Simulation summary

## Pt-Au compound PtAu₈ in I4/mmm, no. 139, (0 0 1) face, 6.1 Å thick film
MACE-MPA-0 (machine-learned potential) results
γ_surf: 0.98 J/m^2

## strontium magnesium zinc germanide SrMgZnGe₂ in I4̄m2, no. 119, (1 0 0) face, 10.9 Å thick film
AM05 results
remark: doubtful: it includes the strain energy of another functional's geometry
γ_surf: 1.00 J/m^2

## Pt-Ni-Al compound Pt₂NiAl₄ in R3̄m, no. 166, (101̄0) face, 4.8 Å thick film
r2SCAN+rVV10 results
γ_surf: 1.95 J/m^2

## Nb-V-Au compound Nb₂VAu in P4/mmm, no. 123, (1 1 0) face, 11.4 Å thick film
CHGNet 0.3.0 (machine-learned potential) results
γ_surf: 1.36 J/m^2

## ZrOsAs in P-62m, (10-10) surface, 22.7 Å film
GGA-PBEsol results
γ_surf: 2.31 J/m^2

## CdZn4O5 in I-4, (100) surface, 14.7 Å film
optPBE-vdW results
remark: doubtful: it includes the strain energy of another functional's geometry
γ_surf: 1.47 J/m^2

## Sr-Mg-In compound Sr₃MgIn in Cmcm, no. 63, (0 0 1) face, 5.8 Å thick film
r²SCAN results
γ_surf: 0.49 J/m^2

## Mg-Pd-Au-Zn compound MgPdAuZn in F4̄3m, no. 216, (1 1 0) face, 6.6 Å thick film
r2SCAN+SOC results
γ_surf: 1.07 J/m^2

## MoCr in Fd-3m, (110) surface, 8.5 Å film
r²SCAN results
γ_surf: 3.08 J/m^2

## RhIn4 in P4/mmm, (001) surface, 6.0 Å film
LDA results
remark: doubtful: it includes the strain energy of another functional's geometry
γ_surf: 0.79 J/m^2

## MgZn₂S₂Te in Imm2, no. 44, (1 0 0) face, 6.0 Å thick film
LDA results
remark: doubtful: it includes the strain energy of another functional's geometry
γ_surf: 0.56 J/m^2

## ordered Cd₀.₈Hg₀.₂Se₀.₂Te₀.₈ in Imm2, no. 44, (1 0 0) face, 9.1 Å thick film
rev-vdW-DF2 results
remark: doubtful: it includes the strain energy of another functional's geometry
γ_surf: 0.31 J/m^2